First-principles data

| Formula | Symmetry | System | Theory | Remark | Result |
|---|---|---|---|---|---|
| CrGaInScO₆ | R3, no. 146 | - | DFT (PBEsol) | - | net magnetic moment μ 0.3 Bohr magnetons per atom |
| HfCoNiGa | F-43m | - | DFT (r2SCAN) | - | lattice constant a 6.043 angstrom; density ρ 11.01 g/cm^3; average nearest-neighbour interatomic distance 2.617 angstrom; shortest nearest-neighbor distance 2.617 angstrom |
| Sc₄C₂SSe | P6̄m2, no. 187 | - | DFT (PBEsol) | - | computed energy gap 0.0 eV |
| Ni₂LaSbC | Cmcm, no. 63 | - | DFT (r2SCAN) | - | bulk modulus K 106 GPa |
| AlGa₂PAs₂ | C2, no. 5 | neutral Ga interstitial, 48-atom supercell, referenced to the pure elements | DFT (PBEsol) | doubtful | formation energy E_f 2.7 eV |
| MoTiSe₄ | - | As substituting for Se (next to 1 Mo and 2 Ti) in a sheet, As doping level: 12.5% | DFT (r2SCAN) | - | density of states within about 0.4 eV of the Fermi energy 0.614 states/eV per atom |
| Co₂NbTi₃ | P4/mmm, no. 123 | - | DFT (PBEsol) | - | density of states within about 0.4 eV of the Fermi energy 1.069 states/eV per atom; G_H 50.68 GPa; Hill Young's modulus E_H 138.7 GPa; C11 248.2 GPa; C12 153.4 GPa; C13 145.4 GPa |
| Sc₄S₃ | Cmmm, no. 65 | - | DFT (PBEsol) | - | V/N 19 Å³ per atom |
| Zn₃Ir₃Mg₂ | Amm2, no. 38 | Ag substituting for Ir (site 2 of 2), 1 out of 9 | DFT (r2SCAN) | - | density of states within about 0.4 eV of the Fermi energy 0.344 states/eV per atom |
| TlLi₂Cl₃ | Immm, no. 71 | - | DFT (PBEsol) | - | reciprocal of the direction-averaged inverse hole effective mass 0.762 m₀; G_H 13.03 GPa; Hill Young's modulus E_H 33.94 GPa; isotropic Poisson ratio (VRH) 0.302; v_L (polycrystal) 3.332 km/s |
| GaZn₂CaSi | I4̄m2, no. 119 | Cd substituting for Ga, 1 out of 5 | DFT (r2SCAN) | - | lattice constant a 4.072 angstrom; cell parameter along the c axis 11.13 angstrom; average distance from the impurity site to the 8 nearest atoms 2.764 angstrom; volumetric strain based on volume per atom 1.442 % |
| HfLa₂CaO₆(010) surface | P2₁/c, no. 14 | slab thickness = 11.9 Å | hybrid DFT (HSE06) | - | surface energy γ 1.0 J/m² |
| YCu3Al2 | Cmmm | - | hybrid DFT (HSE06) | - | density of states within about 0.4 eV of the Fermi energy 0.328 states/eV per atom |
| IrLi₄O₅ | I4/m, no. 87 | - | r2SCAN+D3(BJ)-ATM | doubtful: it includes the strain energy of another functional's geometry | formation energy from the elements -1.6 eV per atom |
| W₂SO₅ | P4mm, no. 99 | - | DFT (PBEsol) | doubtful: the cell and its end members may not have kept one structure | E_mix (ref. WO₃ and WS₃, both P4/nmm) 38.47 meV atom⁻¹ |
| CdTa₄C₂P | Amm2, no. 38 | - | DFT (PBEsol) | doubtful: it relaxed to a cell whose proportions differ from the given one's by over 8% | V/N 14 Å³ per atom |
| HgCd₂SnS₄ | I4̄, no. 82 | - | DFT (PBEsol) | - | m_e* 0.35 m₀ |
| ordered Si₁.₅Sn₀.₅C | P3m1, no. 156 | O substituting for C (site 2 of 4), 1 out of 12 | hybrid DFT (HSE06) | - | density of states within about 0.4 eV of the Fermi energy 0.087 states/eV per atom |
| NiC₄N₂H₈O₄ | C2/m, no. 12 | two-dimensional (2D) nanosheet, 1-layer-thick film | hybrid DFT (HSE06) | - | ionization energy 6.6 eV |
| Cu₈Ni₄Sr | I4/mmm, no. 139 | - | hybrid DFT (HSE06) | - | formation energy from the elements 0.0 eV per atom |
| YSc2N3 | Pmmn | (100) surface, 8.1 Å film | HISS | - | E_vac − E_CBM 2.2 eV |
| SnPtLaLi | F4̄3m, no. 216 | - | ωB97X | - | computed maximum gap around the Fermi energy 4.046 eV; computed energy separation between the highest filled and lowest empty states 4.046 eV |
| In₄Rh | P2/m, no. 10 | - | DFT (PBEsol) | - | density of states within about 0.4 eV of the Fermi energy 0.488 states/eV per atom |
| MgTiZn | P4/nmm | Ca substituting for Mg, 1 in 8 | DFT (r2SCAN) | - | lattice constant a 3.215 angstrom; cell parameter along the c axis 10.48 angstrom; average distance from the impurity site to the 13 nearest atoms 3.174 angstrom; volumetric strain based on volume per atom 3.251 % |
| Sn₈InCuAu₆ | P3̄m1, no. 164 | Al substituting for Sn (site 2 of 4), 1 out of 24 | r2SCAN+SOC | doubtful: it includes the strain energy of another functional's geometry | substitution energy -0.2 eV |
| ReMoS₃Se | Cm, no. 8 | neutral Mo on the Re site (next to 6 S), simulation box of 24 atoms | HISS | - | density of states within about 0.4 eV of the Fermi energy 0.266 states/eV per atom |
| Pt₆Cr₂B | - | thin (111)-oriented layer, thickness: approx. 14 Å, indexing: ordered cell, substitution: Mo for outermost Cr | DFT (PBEsol) | - | workfunction 5.5 eV |
| InZr₅ | P6̄2m, no. 189 | Cd substituting for In, 1 out of 6 | DFT (r2SCAN) | - | lattice constant a 5.543 angstrom; cell parameter along the c axis 5.186 angstrom; average distance from the impurity site to the 12 nearest atoms 3.176 angstrom; volumetric strain based on volume per atom -0.106 % |
| AlCoCl₆ | - | Rh substituting for Co in a sheet, 1 out of 4 | SCAN+rVV10 | - | ionization energy 7.5 eV |
| Ni₃La₂Si₂(001) surface | C2/m, no. 12 | slab thickness = 11.9 Å | DFT (r2SCAN) | - | workfunction 3.7 eV |
| IrRuLa₄(100) surface | Cmmm, no. 65 | slab thickness = 9.4 Å | HISS+SOC | doubtful: it includes the strain energy of another functional's geometry | surface energy γ 0.7 J/m² |
| Bi₂Sc₄O(100) surface | I4/mmm, no. 139 | slab thickness = 4.3 Å | DFT (PBEsol) | - | computed energy gap 0.0 eV |